Simulation summary

rutile tungsten(IV) oxide [P4_2/mnm], +1.2% (001) biaxial strain; GGA-PBEsol; (001) out-of-plane strain -0.674 %
HfTiVN3 [I4mm], +0.5% biaxial strain in the (001) plane; GGA-PBEsol; (001) out-of-plane strain -0.237 %
rutile tin(IV) oxide, -1.6% (001) biaxial strain; GGA-PBEsol; (001) out-of-plane strain 1.215 %
rutile (titanium(IV) oxide), -0.5% (001) biaxial strain; r2SCAN meta-GGA; (001) out-of-plane strain 0.328 %
Sr2HfZrO6 [I4/m], +1.6% (001) biaxial strain; GGA-PBEsol; (001) out-of-plane strain -0.763 %
RuNiAl2 [P4/mmm], -1.6% (001) biaxial strain; GGA-PBE; (001) out-of-plane strain 1.274 %
GeSc2Se2Te2 [I-4m2], -0.75% biaxial strain in the (001) plane; GGA-PBEsol; (001) out-of-plane strain 0.145 %
MgCdPb2O4 [I4mm], +0.8% (001) biaxial strain; r²SCAN+rVV10; (001) out-of-plane strain -0.929 %
rutile hafnium(IV) oxide, -1.5% (001) biaxial strain; GGA-PBE; (001) out-of-plane strain 0.979 %
Cs6CdZnBr10 [I-42m], +2% (001) biaxial strain; GGA-PBE; (001) out-of-plane strain -2.003 %
W3Ge2Si4 [I4/mmm], +0.75% (001) biaxial strain; GGA-PBEsol; (001) out-of-plane strain -0.288 %
tetragonal silver metaniobate, -2% (001) biaxial strain; GGA-PBEsol; (001) out-of-plane strain 1.022 %